Calculated properties

DFT-r2SCAN run on VMo2N3 [P63mc] finished: ρ_calc = 8.30 g/cm3, E_coh per atom = 5.84 eV atom⁻¹, electronic density of states at the Fermi level N(EF) = 0.26 per eV per atom